compacted amorphous SiO2, one NH3 molecule, transition state at a single cell's bottleneck: centre to nearest atom of the empty glass 1.52 Å, ring composition 10 Si and 10 O, shortest guest–glass separation H···O 1.79 Å / r2SCAN+rVV10 (remark: the glass is a bond-switching model; one of the path's saddles is unconfirmed, so the barrier may be too low; a lower path may be missing) / 7th highest harmonic frequency of the guest (host atoms fixed) 870 cm-1 / 8th highest harmonic frequency of the guest (host atoms fixed) 800 cm-1 / 9th highest harmonic frequency of the guest (host atoms fixed) 640 cm-1 / 10th highest harmonic frequency of the guest (host atoms fixed) 360 cm-1 / 11th highest harmonic frequency of the guest (host atoms fixed) 210 cm-1